Computed values

With r2SCAN, we obtain for monoclinic Ti₈ZnC₄ (C2/m, no. 12) an average atomic basin volume of titanium from Bader analysis of 11.5 Å³, an average atomic basin volume of zinc from Bader analysis of 25.3 Å³ and an average atomic basin volume of carbon from Bader analysis of 14.1 Å³.
Calculations on orthorhombic ordered CaMg₀.₅Zn₀.₅ (Cmcm, no. 63) with r2SCAN yield an average atomic basin volume of calcium from Bader analysis of 18.0 Å³, an average atomic basin volume of magnesium from Bader analysis of 24.7 Å³ and an average atomic basin volume of zinc from Bader analysis of 51.1 Å³.